Simulation summary

Q: What does DD-PBE0 give for the self-trapped-hole peroxide state (q = +2) in a-In-Ga-Zn-O with In:Ga:Zn = 1:3:2 (mean over sites at the VBM, electron chemical potential at the CBM, referenced to the defect-free host film) (remark: a learned potential made the glass; not checked against measurements, and a related check on crystals missed)?
A: The defect formation energy E^f[X^q] for q = +2 is 5.24 eV.